Compound; Space group; Method; Conduction-band effective mass [m₀]
CsLuS2O8; P-3m1, #164; DFT (PBEsol); 0.74